Compound & Symmetry & System & Method & Remark & Result \\
\hline
α-quartz SiO2 & P3221 & Hf on Si's site next to S on O's site, charge +3, spin 1/2, about C1 symmetry, nucleus: O with 1 Si at 1.66 Å and 1 Hf at 1.89 Å, 2.93 Å from the atom with the most spin & DD-PBE0 on HSE06 geometries & - & ¹⁷O isotropic hyperfine coupling constant -7.82 MHz; axial component of the ¹⁷O hyperfine tensor, (A∥ − A_iso)/2 -2.40 MHz; nuclear quadrupole coupling constant of ¹⁷O -3.17 MHz; spin density integrated over the atom's Voronoi cell 0.019 electrons \\
monoclinic HfO2 & P21/c & La on Hf's site next to interstitial H, charge 0, C1 symmetry & RPBE at r²SCAN's lattice & - & hydrogen–oxygen bond distance in the defect center 0.982 Å; H...O separation between the hydrogen of the defect and the closest acceptor it points towards 1.904 Å \\
amorphous In-Ga-O with In:Ga = 1:5 & - & O atom (bonded to 3 Ga at 1.83 to 1.95 Å), quenched, defect-free, sample ID 3 & r²SCAN with semicore states & such values missed their lab check; a learned potential made the glass & C_Q(¹⁷O) 5.46 MHz \\
alpha-quartz GeO2 & P3121 & C-for-O substitution adjacent to an O vacancy, in the lowest-energy configuration along its migration path & HSE06 & a rival form or path lies close; not checked against measurements & Ω_rel at q = 0 -1.9 Å^3 \\
SiO2 on Si(001) & - & Si atom (bonded to 3 Si at 2.34 to 2.40 Å and 1 As at 2.39 Å; bonded to the added As; 1.9 Å into the Si from the interface) at a Si dangling bond (backed by three Si, a model of the Pb1 centre) with As in place of the Si (charge 0; 0.5 Å into the Si from the interface) in a stack & HSE06 ΔSCF & atoms' shifts narrowly missed their lab check; one small model of the interface; the frozen core made Si's shifts 12% too large in test molecules & Si 2p BE shift vs. the same atom without the defect 0.27 eV \\
wurtzite GaN with Zn on 25% of the cation sites and W on 8.33% of the cation sites & - & stress-free, one quasi-random Ga32Zn12W4N48 cell, uniform polarization reversal through the layered hexagonal structure & HSE06 on r²SCAN+rVV10 geometries & not checked against measurements; an electronic state is unsure; a structure has almost no gap, so the k-mesh may be too coarse & energy barrier to polarisation reversal, ΔEb 346.9 meV per formula unit \\
TiN(111) surface with every next-layer N site occupied by NH & - & reaction N-Ti(C5H5)(NMe2)2* + NH3 → N-Ti(C5H5)(NH2)(NMe2)* + HNMe2 (co-reactant's ligand exchange; following N-H* + TiCp(NMe2)3 → N-Ti(C5H5)(NMe2)2* + HNMe2; the grafted Ti is bonded to one N of the surface), 0.93 nm² slab cell & transition-state theory on rev-vdW-DF2//r²SCAN+rVV10 & r2SCAN+rVV10 missed its lab check on barriers; a higher saddle may lie on the way & common logarithm of the barrier-crossing frequency per free site, in s⁻¹, from the gas at 1 Torr and 100 °C -6.6; common logarithm of the barrier-crossing frequency per free site, in s⁻¹, from the gas at 1 Torr and 200 °C -4.7; common logarithm of the barrier-crossing frequency per free site, in s⁻¹, from the gas at 1 Torr and 300 °C -3.4; common logarithm of the barrier-crossing frequency per free site, in s⁻¹, from the gas at 1 Torr and 400 °C -2.5; log10[k(100 °C)/s⁻¹], starting from the adsorbed state -3.0; log10[k(200 °C)/s⁻¹], starting from the adsorbed state 0.0 \\
polar Pca2₁ HfO2 containing In on 6.25% of cation sites together with compensating O-site vacancies on 1.56% of O sites & - & polar-phase (001) in-plane lattice, ε∥ = -2%, this phase in its lowest-energy epitaxial orientation, single quasirandom Hf30In2O63 supercell & r²SCAN+rVV10 & - & effective number of nearest neighbors of In 6.1; mean In bond length 2.175 Å; effective number of nearest neighbors of Hf 6.7; mean Hf bond length 2.127 Å; effective number of nearest neighbors of O 3.4; mean O bond length 2.128 Å \\
clean monoclinic ZrO2(-111) slab & - & Ti atom (in C9H21O3Ti; bonded to 3 O, and to 2 O of the surface) of reacted Ti(OiPr)4 (split into C9H21O3Ti (on O and Zr) and C3H7O (on Zr)), θ = 0.56 nm⁻² & PBEsol ΔSCF on r²SCAN+rVV10 geometries & not checked against measurements; other products may be lower; less sure, as electrons probably drifted into a level that the hole pulls down; less sure for a transition metal in a compound & core-level Ti 2p3/2 binding-energy shift (relative to Ti bonded to 4 O in gaseous Ti(OiPr)4) 0.31 eV \\
amorphous gallium zinc oxide (Ga:Zn = 2:1 in atomic ratio) with interstitial oxygen & - & site-averaged & HISS & a learned potential made the glass; not checked against measurements, and a related check on crystals missed & transition level ε(0/2-) measured down from the CBM 2.03 eV; transition level ε(0/2-) measured from the VBM 2.00 eV \\
Si(110):H (1 H per topmost Si) & - & ordered monolayer of the alkene C6H12 (Si-H* + R-CH=CH2 → Si-CH2CH2R*, R = butyl), packing density 4.79 molecules/nm², 2 per supercell & rev-vdW-DF2 & this kind of calculation missed its lab check; such tilts were far too large & average tail tilt angle from the surface normal 11 ° \\
initially clean a-Al2O3 after O → 2 Cl exchange at 5.4 O sites per nm² & - & lateral cell area of 1.11 nm² & r²SCAN+rVV10 & a rebuilt layer, which a real surface needn't reach; one patch of a glass that a learned potential made & Bader charge state (average net charge) of newly added Cl attached to 2 Al -0.83 e; average Cl–Al bond length of added Cl bonded to 2 Al 2.320 Å \\
alpha-As2Te3 & C2/m & interstitial Ni & DD-RSH-CAM & a lower state may be missing; a further charge may be stable; a charge may not be stable; this method missed its lab check & highest stable charge state 2 e \\
H-saturated Ge(110) (one H bonded to each top Ge atom) after 1.5 H per nm² has been adsorbed & - & reaction H(g) → H(surface), lateral cell area of 1.36 nm² & r²SCAN+rVV10 & this method missed its lab check on metals; a rebuilt layer, which a real surface needn't reach & avg. reaction energy, zero to current coverage -2.03 eV \\
metathesis reaction HfI4 + SiCl4 → HfClI3 + SiCl3I in the gas phase & - & - & PW6B95-D3(BJ)//ωB97X-D3(BJ) & not checked against measurements & ΔHr(T = 298 K) 5.3 kJ mol⁻¹ \\
ZnEt2 adsorbed on fluorinated MgO(111), with 13.1 bridging F per nm² & - & non-dissociative adsorption, θ = 1.09 nm⁻² & HSE06-D3//r²SCAN+rVV10 & not checked against measurements & adsorption energy E_ads (negative = exothermic) -0.62 eV \\
In-Ga-Zn oxide (amorphous, 2:3:1 metal atomic ratio) & - & Ga atom (bonded to 4 O and 1 H; to 4 O without the defect; 1.69 Å from the defect) at interstitial H (charge -1; as H on metal; nearest metals Zn at 1.6 Å, Ga at 1.7 Å, Ga at 3.2 Å, Ga at 3.5 Å and Zn at 3.6 Å) & HSE06 on r²SCAN geometries & such values missed their lab check; a learned potential made the glass; usually not the lowest form at this charge & ⁷¹Ga quadrupole coupling C_Q (eQV_zz/h) 17.1 MHz \\
Hf0.75Zr0.25O2:Gd (6.25 cat%) in the monoclinic P21/c phase with compensating V_O on 1.56% of sites & - & stress-free, Hf23Zr7Gd2O63 SQS supercell, one configuration & r²SCAN+rVV10 & - & effective number of nearest neighbors of O 3.4; mean O bond length 2.134 Å \\
Ni3Si & Pm-3m & In-for-Ni substitution & optB86b-vdW on r²SCAN geometries & not checked against measurements & In impurity formation energy, referenced to bulk In and bulk Ni 1.86 eV \\
N$_{2}$H$_{4}$* dissociation to NH$_{2}$NH* + H* on I/Mo(110) with 6.2 I atoms/nm² & - & in-plane cell area 1.12 nm² & rev-vdW-DF2 & this method missed its lab check on clean surfaces' barriers & reaction barrier measured from the adsorbed reactant 0.76 eV; reverse activation barrier from the separately adsorbed products 1.75 eV; ΔEa,app (covered − clean), with gas-phase reference states 0.79 eV \\
NH3 adsorbed on Ir(211) precovered with 14.6 F per nm² & - & 1.09 nm² cell & rev-vdW-DF2 & the layer has a lower arrangement that the search missed & net atoms-in-molecules (AIM) charge of the adsorbate 0.40 e; ΔΦ (after minus before adsorption) -0.01 eV; highest harmonic wavenumber of the adsorbate 3360 cm⁻¹ \\
rutile (TiO2) & - & Rh-for-Ti substitution, charge +1, spin 1, about Cs symmetry, nucleus: Ti with 6 O at 1.82 to 2.16 Å, 3.66 Å from the atom with the most spin, mean of 2 alike & r²SCAN on HSE06 geometries & not checked against measurements & nuclear quadrupole coupling constant CQ of ⁴⁷Ti -25.3 MHz \\
W & Im-3m & random substitution of tungsten by niobium, 25.0 defects per 100 lattice sites & PBEsol & - & typical nearest-neighbor distance d(Nb–Nb) 2.77 Å; typical interatomic distance from niobium to the closest tungsten atom 2.74 Å; typical nearest-neighbor distance d(W–W) 2.71 Å \\
HfZrO4 & Pc & Al on Hf's site next to interstitial H, polar orthorhombic phase, Hf and Zr in alternate (001) planes, charge -1, spin 1/2, about C1 symmetry, nucleus: O with 2 Hf at 2.03 to 2.16 Å and 1 Zr at 2.12 Å, 3.52 Å from the atom with the most spin & HSE06 & this charge is never the stable one & p-orbital spin population in the atom's PAW sphere 0.013 electrons \\
bare cubic TaN(100), distorted & - & Al atom (bonded to 2 C and Cl, and to N of the surface) of intact adsorbed AlMe2Cl, coverage 0.65 per nm² & RPBE ΔSCF on r²SCAN+rVV10 geometries & its lab check passed, but had no case like this; the thin slab distorts; the surface is metastable, as it has a lower form; the slab is probably too thin, so it may be 0.4 eV off; its calibration, in a metal, may not carry over & EB(Al 2p3/2) (EF = 0, calibrated to one experimental line) 74.16 eV \\
amorphous Ga-Zn-O with Ga:Zn = 1:2 & - & Ga atom (bonded to 4 O at 1.81 to 1.87 Å) (the higher in coupling of 2 such), quenched, defect-free, sample ID 5 & LAK on r²SCAN geometries & such values missed their lab check; a learned potential made the glass & ⁷¹Ga quadrupole coupling C_Q (eQV_zz/h) 13.4 MHz \\
V_Ga near the SiO2/GaN(1-100) interface & - & 6.3 Å from interface 1 on the GaN side, site with 4 N neighbors & HSE06 & one site in one model; this method missed its lab check & isotropic hyperfine coupling constant A_iso of the 14N nucleus with the most spin density, charge state -1 19.1 MHz \\
gaseous Sn(OH)(iPr-amd) & - & name: (N,N'-diisopropylacetamidinato)(hydroxo)tin & ωB97M-V//ωB97X-D3(BJ) & the ion is at best metastable & Sn 5p weight in the excess-electron MO of the relaxed anion 89 %; O 2p weight in the excess-electron MO of the relaxed anion 4 %; rms radius of the added electron's orbital at the anion equilibrium geometry 2.3 Å \\
interstitial H at the C54-TiSi2(001)/N-terminated TiN(111) coincidence interface & - & area per solute 1.38 nm², commensurate at 7:19 surface cells, twist angle of 4.2°, in-plane strains of -3.1% and -3.6% in TiN, lattice axes labelled a < b < c & RPBE & the same calculation in r2SCAN missed its lab check; an idealized interface, with no sites tried inside the TiN; the fracture surfaces are metastable; the host has moments that may be an artifact; the conductor would break within itself first & Rice-Wang change in work of separation per solute atom, solute on the TiN fracture surface (negative if embrittling) -1.55 eV \\
Hf interstitial in a-Ni50Zr50 & - & starting positions at the largest voids, after relaxation, mean over sites & r2SCAN & this method missed its lab check; a learned potential made the glass; other atoms move most in some hops; single hops understate the barrier to diffusion & lowest barrier for a single hop 1.23 eV \\
a-InGaZnO4 (cooling rate 270 K/ps) & - & Zn atom (neighbours O at 1.91 and 1.94 Å; H at 1.55 Å; nearest metal Zn at 2.95 Å; 1.55 Å from the defect) at an O vacancy with one H 2.1 Å away (charge -1; as H on metal; the missing O was bonded to 1 Ga and 3 Zn; the metals nearest to the vacant site are Ga at 1.7 Å, Zn at 1.8 Å, Zn at 2.0 Å, Zn at 2.6 Å and Zn at 2.7 Å) & LAK ΔSCF on r²SCAN geometries & not checked against measurements; a learned potential made the glass; it may ionize in a larger cell; metals trap two of the electrons, and in HSE06 such forms are almost never as stable as charge +1; includes a lasting rearrangement of the glass; without the cell's charged background, about 0.2 eV higher per unit of positive charge & XPS chemical shift ΔEb of the Zn 2p level relative to its mean in the defect-free film 0.12 eV \\
loss of one H atom from adsorbed NH2 to the Al/Ru-terminated RuAl(110) surface, leaving NH* and H* & - & - & r²SCAN+rVV10//rev-vdW-DF2 & the same calculation in rev-vdW-DF2 missed its lab check; the slab's lower magnetic state isn't used & reaction barrier measured from the adsorbed reactant 0.74 eV \\